- FeCoB (space group Ima2): r2SCAN meta-GGA bulk modulus B 259 GPa
- Bi16HgZr15O56 (space group P1): r2SCAN meta-GGA net spin moment 0.02 μB/atom
- NiSc2RuTe2 (space group I-42d): r²SCAN+rVV10 enthalpy of formation -0.88 eV atom⁻¹
- Li4(C6H4BO3)(C6H4O3N)3·4H2O (space group P1): r²SCAN+D4 theoretical VBM–CBM gap 1.00 eV
- La23PdO24(O2)12 (space group Pm): r2SCAN meta-GGA enthalpy of formation -3.00 eV atom⁻¹
- Zr4PbB2N2 (space group P-6m2), (0001) surface: DFT (PBEsol) surface energy 1.38 J/m2
- KHf3N4 (space group P63/mmc): r²SCAN+rVV10 bulk modulus B 166 GPa
- Sc9Sb3N8 (space group P-3m1): DFT (PBEsol) net spin moment 0.00 μB/atom